{"formula": "reaction Mo((CH3)3CN)2(N(CH3)2)2* → Mo((CH3)3CN)2(CH3NCH2)(N(CH3)2)* + H* on Mo(110) precovered with 11.4 Si per nm²", "case": "1.75 nm² cell", "xc": "harmonic transition-state theory on RPBE//rev-vdW-DF2", "remark": "the barrier may be too high, as the path starts above the reactants' lowest state; may be too fast, as any rise to the separated fragments isn't counted", "log10 of the probability of reaction per surface impingement from the gas at 300 °C": -29.8}
{"formula": "N₂H₄(ad) → 2 NH₂(ad) on Rh(111) (NH precoverage: 4.0 nm⁻²)", "case": "1.01 nm² cell", "xc": "harmonic transition-state theory on rev-vdW-DF2", "remark": "this method missed its lab check on clean surfaces' barriers; any barrier to entering the layer is left out", "base-10 logarithm of the reaction probability per incident gas molecule at 300 °C, if not blocked by the layer": 0.0}